Calculated properties

Q: What does PBEsol+DMFT give for MnSr2O3 (space group Immm) (-1% strain applied along the [010] axis)?
A: The largest lasting moment of a d shell in the paramagnet is 4.523 μB and the largest instantaneous moment of a d shell is 4.573 μB.

Q: What does PBEsol+DMFT give for Ta3NbN4O4 (space group P1)?
A: The largest lasting moment of a d shell in the paramagnet is 0.053 μB and the largest instantaneous moment of a d shell is 1.421 μB.